DFT results

Crystal	Symmetry	Case	Method	Remark	Result
Cu2CrS4	-	neutral Cr vacancy in a sheet, 28-atom cell	vdW-DF2	-	CBM depth below vacuum 5.76 eV
Au3In4	No. 12	neutral native Au interstitial, 28-atom cell, Au-rich	r2SCAN	-	formation enthalpy 0.30 eV
La3LuAl4O12	No. 229	-	r²SCAN+rVV10	doubtful: it includes the strain energy of another functional's geometry	formation enthalpy -3.70 eV per atom
Ta5Ni8	No. 166	(10-11) facet, 12.2 Å film	r2SCAN	-	specific surface energy 2.69 J m-2